Calculated properties

Within DFT-PBEsol, CoNbSi (space group P4/nmm, #129) is found to have a formation energy of -0.76 eV/atom. CaMnSn (space group P4/nmm, #129) was studied in optB88-vdW (remark: doubtful: it includes the strain energy of another functional's geometry), where its formation energy equals -0.33 eV/atom.